Computed values

[r²SCAN+rVV10] Mo2Re2S5Te3 in Pm, neutral Te vacancy (site 1 of 3), 48-atom cell (remark: doubtful: the cells may differ in a second way, such as a distortion that only some of them made, so their differences needn't come from the stated change): mean density of states in a window of roughly ±0.4 eV centred on E_F = 0.349 states/eV per atom
[HSE12s] TiNb2WAl12 in Cmm2, orthorhombic, neutral Nb-on-Al antisite defect (Nb_Al) (next to 8 Al, 3 Nb and 1 W), 48-atom supercell: mean density of states in a window of roughly ±0.4 eV centred on E_F = 0.194 states/eV per atom
[r²SCAN+rVV10] TaMoS3Te in P2/m, W substituting for Mo, 1 in 4: mean density of states in a window of roughly ±0.4 eV centred on E_F = 0.445 states/eV per atom
[r²SCAN+SOC] Pd7InGe2 in Fmmm, orthorhombic, Si-on-Ge substitution (Si_Ge), substitution level 1/6: mean density of states in a window of roughly ±0.4 eV centred on E_F = 0.292 states/eV per atom
[HSE06] CoNiPtSi3 in Pm, monoclinic: mean density of states in a window of roughly ±0.4 eV centred on E_F = 0.160 states/eV per atom
[OFR2] CoPdNi6 in Cmmm, orthorhombic: mean density of states in a window of roughly ±0.4 eV centred on E_F = 1.260 states/eV per atom, spin polarization near the Fermi level = -68.91 %, maximum local spin moment = 1.813 μ_B
[PBEsol] UCo2Si2 in Fmmm, orthorhombic, neutral H at an interstitial site (H_i), 30-atom supercell: mean density of states in a window of roughly ±0.4 eV centred on E_F = 1.495 states/eV per atom, spin polarization near the Fermi level = 9.88 %, net spin magnetization integrated over the cell = 6.449 μ_B, maximum local spin moment = 1.323 μ_B
[r²SCAN+SOC] Ge5Si9C2 in Pmm2, orthorhombic: mean density of states in a window of roughly ±0.4 eV centred on E_F = 0.032 states/eV per atom